r2SCAN+U gives A-site-ordered perovskite Ru₄Cu₃NdO₁₂ a V_zz(Cu) of -8.08 ×10²¹ V/m², a η of the EFG at Cu of 0.32, a Cu quadrupolar coupling constant C_Q (absolute value) of 43.0 MHz, a position of the highest-frequency peak in the copper NQR spectrum of 21.9 MHz, a V_zz(Ru) of -4.04 ×10²¹ V/m² and a η of the EFG at Ru of 0.94. r2SCAN+rVV10 gives calcium lanthanum sulphide (space group Pnma) a V_zz(Ca) of 1.16 ×10²¹ V/m², a η of the EFG at Ca of 0.64, a Ca quadrupolar coupling constant C_Q (absolute value) of 1.14 MHz and a position of the highest-frequency peak in the calcium NQR spectrum of 0.235 MHz.